Computed values

| Compound | Space group | System | Functional | Remark | Result |
|---|---|---|---|---|---|
| argutite (germanium oxide) | - | germanium-site silicon, neutral | HSE06 (partly with r2SCAN force constants) + T-matrix | not checked against measurements | lowest resonant phonon-scattering frequency (sharp or broad, from the scattering phase shifts) 6.3 THz |
| W2N | I41/amd | free-standing 0.59 nm diameter [001] nanowire, 18 atoms per repeat, as W12N6 | RPBE on rescaled r2SCAN geometries | this method missed its lab check on elements' work functions; counted from a Fermi level inside its gap | work function 3.62 eV |
| CH3CH2OH* → CH3CH2O* + H* step on the (111) facet of Ir precovered with 1.9 hfac per nm² | - | 1.61 nm² cell, hfac: hexafluoroacetylacetonate | r2SCAN+rVV10//rev-vdW-DF2 | not checked against measurements | reaction energy (each species adsorbed separately) 0.57 eV |
| indium(III) phosphide | - | interstitial oxygen, charge 0, C1 but nearly Cs symmetry, local vibrational mode: the 3rd highest of 5 found about its light atoms, mostly of atoms other than the defect's O | RPBE at r2SCAN's lattice | the defect has a further local mode, which wasn't calculated; may lie within the host's longitudinal optical band | harmonic wavenumber (64-site cell, one k-point) 354 cm-1 |
| GaSb (F-43m) at a substitutional Si doping level of 2.7×10²⁰ cm⁻³ (Sb-site dopant fraction x = 1.56%) | - | periodic array of neutral dopants, at the undoped r2SCAN+rVV10 lattice | r2SCAN meta-GGA | not checked against measurements | change from spin-orbit coupling in the Fermi level's depth in the band (undoped host with as many holes in rigid bands) 0.139 eV |
| indium zinc oxide (amorphous, 1 In per 5 Zn) | - | Zn atom (bonded to 4 O; 3.59 Å from the defect) (the lower in coupling of 2 such) at an O vacancy (charge +2; the missing O was bonded to 1 In and 3 Zn; nearest metals Zn at 2.4 Å, Zn at 2.5 Å, Zn at 2.7 Å, Zn at 3.1 Å and In at 3.1 Å) | LAK on r2SCAN geometries | such values missed their lab check; a learned potential made the glass; includes a lasting rearrangement of the glass | quadrupole coupling C_Q of ⁶⁷Zn 13.6 MHz |
| interstitial O near the interface of amorphous Al2O3 on bixbyite In2O3(001) | - | 5.0 Å into the amorphous Al2O3 from interface 1, bonded to 2 Al + 1 O at charge 0, bonded to 3 Al at charge -2 | TASK | one site in one model; its depth differs with its charge; the same calculation in HSE06 missed its lab check | transition level above valence band of bixbyite In2O3 (0/-2) 1.29 eV |
| the reaction TaBr5* → TaBr4* + Br* on Al-terminated Al3Ta(110) precovered with 17.2 H per nm² | - | 1.4 nm² cell | RPBE//rev-vdW-DF2 | the saddle has no imaginary mode on a rigid slab; the surface itself rearranges; the layer rearranges into a higher form than its reference, and a lower one may exist; the search may have missed a lower arrangement of the layer; may include a further rebuilding of the surface; any barrier to entering the layer is left out; the saddle is mainly another motion than the bond's breaking | energy of the transition state relative to the gas-phase reactant 0.26 eV |
| hydroxylated wurtzite ZnO(0001), with 5.6 bridging OH per nm² | - | surface O atom (bonded to 2 H and Zn; donating 2 H bonds to O; 0.6 Å above the adsorbate-free surface's top heavy atom) beside reacted SiH2Cl2 (split into ClH2Si (on O) and Cl (on Zn)), coverage 0.92 per nm² | r2SCAN+rVV10 | the slab has an unscreened polarization field; other products may be lower | shortest bond length O-H 0.99 Å; longest bond length O-H 1.00 Å; bond length O-Zn 2.03 Å; shortest hydrogen-bond length from H to its acceptor (donated to O) 1.67 Å |
| ceria (cerium(IV) oxide) | #225 | cerium-site copper | HSE06 hybrid DFT | a lower state may be missing; this method missed its lab check on levels | zero phonon line (electron capture at charge -1) 1.86 eV; relaxation energy (electron capture at charge -1) 1.12 eV; mean phonon energy (electron capture at charge -1) 69 meV; lower bound on the Huang Rhys factor (electron capture at charge -1) 16.1; classical barrier to nonradiative capture (electron capture at charge -1) 0.12 eV; emission peak if radiative (electron capture at charge -1) 0.74 eV |
| hydrogen-assisted abstraction Rh(CH2CHCH2)(CO)2* + H* → Rh(CO)2* + CH3CHCH2* on Rh(111) precovered with 9.9 H per nm² | - | 1.01 nm² cell | harmonic transition-state theory on rev-vdW-DF2 | this method missed its lab check on clean surfaces' barriers; the saddle has no imaginary mode on a rigid slab; the barrier may be too low, as DFT didn't follow the whole path; DFT didn't follow the whole path; the saddle is mainly another motion than the bond's breaking; may be too fast, as any rise to the separated fragments isn't counted | log10 of the forward rate constant in s⁻¹ (200 °C, per site at unit coverages) -3.6; log10 of the forward rate constant in s⁻¹ (300 °C, per site at unit coverages) -0.6; log10 of the forward rate constant in s⁻¹ (400 °C, per site at unit coverages) 1.6 |
| anatase titania | #141 | Ar_i migration, path: the lowest for long-range travel, charge 0 | r2SCAN meta-GGA | a rival form or path lies close; it may have changed its form; not checked against measurements | migration barrier at a hydrostatic volume change of +1.5% 0.502 eV; migration barrier at +2% biaxial strain in the (001) plane 0.621 eV |